transition-state theory on r²SCAN+rVV10 predicts that a single Mn adatom on graphene under 3% of biaxial tension (remark: this method missed its lab check on barriers; only a scale, as the barrier is under 3 kT) has a rate constant k_hop(250 °C) per path, easiest direction of 1.6e+11 s⁻¹ and a rate constant k_hop(400 °C) per path, easiest direction of 3.1e+11 s⁻¹.
transition-state theory on r²SCAN+rVV10 predicts that a single Co adatom on Ga-substituted Cu(111) (Ga in 1/4 of the top layer) (remark: not checked against measurements; the added element's arrangement is assumed) has a rate constant k_hop(25 °C) per path, easiest direction of 8.6e+08 s⁻¹, a rate constant k_hop(100 °C) per path, easiest direction of 4.1e+09 s⁻¹, a rate constant k_hop(250 °C) per path, easiest direction of 2.4e+10 s⁻¹ and a rate constant k_hop(400 °C) per path, easiest direction of 6.5e+10 s⁻¹.
transition-state theory on r²SCAN+rVV10 gives Bi/Os(0001) (single adatom) (remark: this method missed its lab check on barriers) a rate constant k_hop(25 °C) per path, easiest direction of 2e+09 s⁻¹, a rate constant k_hop(100 °C) per path, easiest direction of 7.1e+09 s⁻¹ and a rate constant k_hop(250 °C) per path, easiest direction of 3.1e+10 s⁻¹.
transition-state theory on RPBE with r²SCAN+rVV10's prefactor predicts that Mg/Ta(110) (single adatom) (remark: the same calculation in r2SCAN+rVV10 missed its lab check on barriers; only a scale, as the barrier is under 3 kT) has a rate constant k_hop(250 °C) per path, easiest direction of 1.6e+11 s⁻¹ and a rate constant k_hop(400 °C) per path, easiest direction of 2.7e+11 s⁻¹.
transition-state theory on RPBE with r²SCAN+rVV10's prefactor gives Pd/Ag(100) (single adatom) (remark: the same calculation in r2SCAN+rVV10 missed its lab check on barriers) a rate constant k_hop(25 °C) per path, easiest direction of 4.6 s⁻¹, a rate constant k_hop(100 °C) per path, easiest direction of 1100 s⁻¹, a rate constant k_hop(250 °C) per path, easiest direction of 560000 s⁻¹ and a rate constant k_hop(400 °C) per path, easiest direction of 1.8e+07 s⁻¹.
transition-state theory on PBEsol with r²SCAN+rVV10's prefactor predicts that a single Pt atom adsorbed on W(110) at a biaxial strain of −1.5% (remark: not checked against measurements) has a rate constant k_hop(25 °C) per path, easiest direction of 8.4 s⁻¹, a rate constant k_hop(100 °C) per path, easiest direction of 1400 s⁻¹, a rate constant k_hop(250 °C) per path, easiest direction of 450000 s⁻¹ and a rate constant k_hop(400 °C) per path, easiest direction of 1.1e+07 s⁻¹.
transition-state theory on RPBE with r²SCAN+rVV10's prefactor predicts that S/Al(100) (single adatom) (remark: the same calculation in r2SCAN+rVV10 missed its lab check on barriers) has a rate constant k_hop(25 °C) per path, easiest direction of 1.9e+09 s⁻¹, a rate constant k_hop(100 °C) per path, easiest direction of 9e+09 s⁻¹, a rate constant k_hop(250 °C) per path, easiest direction of 5.1e+10 s⁻¹ and a rate constant k_hop(400 °C) per path, easiest direction of 1.3e+11 s⁻¹.